Simulation summary

r2SCAN predicts that Nb on Sn's site in rutile SnO2 in P42/mnm (in its lowest form at each charge) (remark: not checked against measurements) has a relaxation volume (charge +1, Fermi level at the valence band top) of -2.3 Å³, a relaxation volume (charge +1, Fermi level at the conduction band bottom) of 6.3 Å³, a slope of the formation energy with tensile biaxial strain in the (001) plane (charge +1, Fermi level at the valence band top) of 29 meV/% and a slope of the formation energy with tensile strain under uniaxial stress along [100] (charge +1, Fermi level at the valence band top) of 6 meV/%.